DFT results

crystal  symmetry  case  method  result
HfO2  -  recoiling Hf atom, monoclinic baddeleyite structure, axes a < b < c, β = 99°, bonded to 7 O, 192-atom cell at 0 K, kicked along [-1 0.71 -0.52], 22° from pointing at a bonded neighbour, on a line that passes 0.8 Å from the O atom 4.9 Å ahead  r2SCAN molecular dynamics  maximum displacement of the primary knock-on atom after a recoil of 35.7 eV 2.85 Å
Sb2Te3  -  recoiling Te atom, tetradymite structure, bonded to 6 Sb, 140-atom cell at 0 K, at r2SCAN+rVV10's lattice, kicked along [-0.35 1 -0.65 0.03], 36° from pointing at a bonded neighbour, on a line that passes 0.9 Å from the Te atom 4.2 Å ahead  r2SCAN molecular dynamics  maximum displacement of the primary knock-on atom after a recoil of 6.91 eV 1.75 Å; maximum displacement of the primary knock-on atom after a recoil of 9.95 eV 2.14 Å; maximum displacement of the primary knock-on atom after a recoil of 10.9 eV 2.24 Å; maximum displacement of the primary knock-on atom after a recoil of 11.9 eV 2.32 Å
boron nitride  F$\bar{4}$3m  struck B lattice atom, 4 N nearest neighbours, 184-atom supercell at 0 K, initial velocity ~3° from [$\bar{1}$$\bar{1}$$\bar{1}$] and 68° from the vector to one of those neighbours, aimed to miss the N atom 4.7 Å ahead by 0.2 Å  r2SCAN molecular dynamics  maximum displacement of the primary knock-on atom after a recoil of 24.8 eV 3.44 Å; maximum displacement of the primary knock-on atom after a recoil of 29.7 eV 3.58 Å; maximum displacement of the primary knock-on atom after a recoil of 35.7 eV 3.70 Å; maximum displacement of the primary knock-on atom after a recoil of 42.8 eV 3.79 Å; maximum displacement of the primary knock-on atom after a recoil of 51.4 eV 3.87 Å; maximum displacement of the primary knock-on atom after a recoil of 56.3 eV 3.91 Å
GaAs  F-43m  recoiling As atom, bonded to 4 Ga, 144-atom cell at 0 K, kicked about 3° off [110], 33° from pointing at a bonded neighbour, on a line that passes 0.2 Å from the As atom 4.0 Å ahead  r2SCAN molecular dynamics  maximum displacement of the primary knock-on atom after a recoil of 15.7 eV 3.51 Å